DFT results

r²SCAN+rVV10 gives the reaction SiH2Cl2(g) → SiH2Cl* + Cl* (dissociative adsorption) at two bonded surface atoms (bare Si and bare Si) on otherwise H-covered Si(110) (1.25 nm² cell) a ZPE correction to the activation barrier, relative to the adsorbed state of 0.00 eV, a zero-point vibrational energy (ZPVE) correction to the TS energy, relative to the separated reactants of 0.01 eV, a ZPE shift of the initial-state adsorption energy (before reaction) of 0.02 eV and a ΔZPE of reaction (separated reactants → product) of 0.03 eV.
r²SCAN+rVV10 gives the etch step (*O)3Si(OH) + HF(g) + H2O(g) → (*O)2SiF(OH) + *OH + H2O(g) (HF breaking the Si-O back bond, with H2O as the proton's relay) on amorphous SiO2 with a surface OH concentration of 4.1 × 10¹⁴ cm⁻² (four-coordinate silicon site, initial bond distances to oxygen 1.59, 1.61, 1.64 and 1.65 Å, 1.45 nm² cell) (remark: one patch of a glass that a learned potential made; one site of one small amorphous model; the surface is metastable, as it has a lower form) a ZPE correction to the activation energy from the adsorbed state of 0.00 eV, a ZPE correction to ETS (referenced to separated reactants) of 0.18 eV, a ZPVE correction to the pre-reaction co-adsorption energy of both molecules of 0.18 eV and a ZPE(separated products) − ZPE(separated reactants) of 0.07 eV.
r²SCAN+rVV10 gives the reaction H* + H* → H2(g) (recombinative desorption) at neighbouring atoms of two dimers in one row (Si-H and Si-H) on H-terminated Si(001)-(2×1) with a subsurface Ge neighbour (one atom, just below the reaction site) (2.36 nm² supercell) a zero-point energy correction to the activation energy of -0.10 eV and a difference in zero-point energy between the separated products and the reactant state (products minus reactant) of -0.16 eV.